{"compound": "clean ruthenium (0001) versus OH-terminated amorphous SiO₂ (4.1 OH/nm²)", "system": "initial uptake of tricarbonyl(2,3-dimethylbutadiene)ruthenium after the inhibitor (dimethylamino)trimethylsilane (100 Pa; a layer with a one-molecule gap in each cell wherever it stays), precursor at 10 Pa", "method": "transition-state theory on optB88-vdW//r2SCAN+rVV10 (no better than guessing on published processes)", "remark": "r2SCAN+rVV10 missed its lab check on sticking probabilities; first steps on ideal surfaces, not a film's selectivity; one patch of a glass that a learned potential made; the slab has a lower form; this approach missed its lab check on selectivity; uptake on Ru(0001) may be too high; uptake on SiO2 is rough", "log10 of the ratio of the uptake rate on Ru(0001) to that on SiO₂ at 150 °C": 23.7}